First-principles data

With DFT-PBEsol, we obtain for the (111) face of Au (film 11.8 angstroms in thickness) a mean nearest-neighbor separation of 2.872 Å, a z$_{max}$ − z$_{min}$ of the slab's atomic positions of 9.383 Å and a minimum nearest-neighbour distance of 2.865 Å.
Calculations on a freestanding sheet of SnGeTe$_{2}$ with r2SCAN+rVV10 (remark: doubtful) yield an ionization potential (IP) of 4.49 eV.
Calculations on the (100) face of MnP [Pnma, orthorhombic] (film 10.3 angstroms in thickness) with DFT-PBEsol yield a work function Φ of 4.90 eV.
Calculations on TlInTe5 [I-4] with DFT-PBEsol yield a bulk modulus K of 20 GPa.
Calculations on the (010) face of Al$_{3}$AsSb$_{2}$ [Imm2, orthorhombic] (film 6.3 angstroms in thickness) with DFT (LDA) (remark: doubtful: the gap is so narrow that the bands may be crossed or inverted) yield a calculated band gap of 0.09 eV.
Calculations on La substituting for Gd in GdO [F-43m] (1 in 16) with DFT-PBEsol yield an average DOS within approximately ±0.4 eV of the Fermi level of 1.821 states/eV per atom, a near-E$_{F}$ spin polarization of -62.80 %, a cell spin magnetic moment of 113.4 μB and a largest atomic spin magnetic moment of 6.800 μB.
With DFT-PBE, we obtain for the (11$\bar{2}$0) face of GaAlN$_{2}$ [P3m1, trigonal] (film 6.3 angstroms in thickness) a surface formation energy of 1.87 J m-2.
With DFT-PBE, we obtain for the (100) face of PdNiGeSi [Pmn2$_{1}$, orthorhombic] (film 6.7 angstroms in thickness) a mean nearest-neighbor separation of 2.335 Å, a z$_{max}$ − z$_{min}$ of the slab's atomic positions of 5.001 Å and a minimum nearest-neighbour distance of 2.217 Å.
Calculations on the (11-20) surface of ZnPbNP [P3m1] (3.8 Å film) with DFT-PBEsol yield a mean nearest-neighbor separation of 2.063 Å, a z$_{max}$ − z$_{min}$ of the slab's atomic positions of 2.880 Å and a minimum nearest-neighbour distance of 1.925 Å.
Calculations on a freestanding sheet of ZnSn$_{3}$O$_{4}$ [I4mm, tetragonal] (3L) with r2SCAN+D3(BJ)-ATM yield a reciprocal of the direction-averaged inverse hole effective mass of 0.918 m_e.
With revTPSS, we obtain for CsRbH$_{2}$ [R$\bar{3}$m, rhombohedral] (remark: doubtful: it includes the strain energy of another functional's geometry) an E$_{f}$ of -0.23 eV atom⁻¹.
With DFT-PBEsol, we obtain for a neutral vacant nitrogen site (VN) (site 1 of 6) in In$_{2}$Ga$_{3}$AlN$_{6}$ [P3m1, trigonal] (48-atom supercell, elemental reference states) an E$_{f}$ of 2.57 eV.
With DFT-PBEsol, we obtain for the (100) face of HfZrO$_{4}$ [C2/m, monoclinic] (film 11.8 angstroms in thickness) (remark: doubtful: it includes the strain energy of another functional's geometry) a surface formation energy of 1.18 J m-2.
With RPBE, we obtain for substitutional phosphorus (PC) in a sheet of C (site fraction 1/32) a conduction band minimum below the vacuum level of 4.17 eV.
Calculations on the (010) surface of CdZnO2 [Pmc21] (18.2 Å film) with DFT-PBE yield a calculated band gap of 0.35 eV.
With DFT-PBE, we obtain for the (11-20) surface of GaAlO3 [R3c] (7.3 Å film) a conduction band minimum below the vacuum level of 4.86 eV.